DFT results

CoF₁₂Ta₂ (space group P1̄) was studied in r2SCAN+U+rVV10 and HSE06, where its static k value equals 5.5.